DFT results

tetragonal LaAu2GeSi in No. 107 by HSE → volume 20.1 Å³/atom